DFT results

formula & theory & remark & result \\
\hline
amorphous Si56La32Zn12 oxide & r2SCAN with HSE06's shift & a learned potential made the glass & refractive index at 633 nm 1.739 \\
amorphous Al2O3-doped SnO2 (11.7 mol% Al2O3) & r2SCAN & a learned potential made the glass & ε(0) 13.1 \\
Co70B25W5 glass & r2SCAN & a learned potential made the glass & ρ 9.119 g/cm^3; average coordination number Z 12.0; bond length (mean) 2.394 Å; ΔE_form 0.0334 eV atom⁻¹ \\
amorphous Sb45Se38Ge17 & r2SCAN with HSE06's shift & a learned potential made the glass & refractive index at 1550 nm 4.597 \\
amorphous Te52Ge29Sb19 & r2SCAN with HSE06's shift & a learned potential made the glass; this method failed a lab check: Tauc gap, between like materials & computed optical gap E_opt from Tauc extrapolation 0.535 eV \\
amorphous Zr54Hf27Ti19 oxide & r2SCAN+rVV10 & a learned potential made the glass & ρ 6.278 g/cm^3; modulus of elasticity 142 GPa; mean cationic coordination number ⟨CN⟩ 6.29; bond length (mean) 2.093 Å; ΔE_form -3.61 eV atom⁻¹ \\
amorphous Al0.52Si0.4Sr0.08O1.4N0.17 & r2SCAN & a learned potential made the glass & energy of formation per atom -2.828 eV atom⁻¹ \\
amorphous Si56Ca32Al12 oxide & r2SCAN & a learned potential made the glass & ε(0) 7.25 \\
amorphous Se66Ge28As6 & r2SCAN+D3 & a learned potential made the glass & energy of formation per atom -0.159 eV atom⁻¹ \\
amorphous Te81Sb19 & a learned potential & - & ρ 6.078 g/cm^3; number density 28.94 atoms/nm³; MCN 3.072 \\
amorphous Ga41Sn26Zn20Al13 oxide & r2SCAN & a learned potential made the glass & ε(0) 12.7 \\
amorphous In2O3-ZnO-GeO2 (molar ratio 52.7:35.1:12.2) & r2SCAN+rVV10 & a learned potential made the glass & ρ 6.457 g/cm^3; modulus of elasticity 97.6 GPa; mean cationic coordination number ⟨CN⟩ 5.23; bond length (mean) 2.102 Å; ΔE_form -1.73 eV atom⁻¹ \\
amorphous Si0.73Al0.27O0.38N0.99 & r2SCAN & a learned potential made the glass & ε(0) 8.64 \\
amorphous Se57Ge38Sn5 & r2SCAN with HSE06's shift & a learned potential made the glass; this method failed a lab check: Tauc gap, between like materials & computed optical gap E_opt from Tauc extrapolation 1.19 eV \\
amorphous In37Sn33Si30 oxide & r2SCAN & a learned potential made the glass & ε(0) 12.0 \\
amorphous Sn75Hf25 oxide & r2SCAN & a learned potential made the glass & ε(0) 14.7 \\
amorphous Al2O3/Nb2O5-doped Ta2O5 (7 mol% Al2O3 and 5 mol% Nb2O5) & r2SCAN & a learned potential made the glass & ε(0) 17.1 \\
amorphous TiO2-Al2O3 (molar ratio 71.8:28.2) & r2SCAN & a learned potential made the glass & ε(0) 18.8 \\
amorphous AlO0.66N0.56 & r2SCAN with HSE06's shift & a learned potential made the glass & computed optical gap E_opt from Tauc extrapolation 4.18 eV; refractive index at 633 nm 1.875 \\
amorphous Hf0.74Sc0.18Si0.08O1.46N0.3 & r2SCAN & a learned potential made the glass & ε(0) 18.6 \\
amorphous Zr44Ti24Si17Y15 oxide & r2SCAN+rVV10 & a learned potential made the glass & ρ 4.498 g/cm^3; modulus of elasticity 117 GPa; mean cationic coordination number ⟨CN⟩ 5.78; bond length (mean) 2.059 Å; ΔE_form -3.48 eV atom⁻¹ \\
amorphous In0.8Sn0.2O1.6 & r2SCAN & a learned potential made the glass & ε(0) 16.9 \\
amorphous TiO2-doped SiO2 (22 mol% TiO2) & r2SCAN with HSE06's shift & a learned potential made the glass & computed optical gap E_opt from Tauc extrapolation 4.87 eV; refractive index at 633 nm 1.607 \\
amorphous Si0.58Al0.15B0.14Sr0.13O0.94N0.53 & r2SCAN with HSE06's shift & a learned potential made the glass & computed optical gap E_opt from Tauc extrapolation 5.35 eV; refractive index at 633 nm 1.713 \\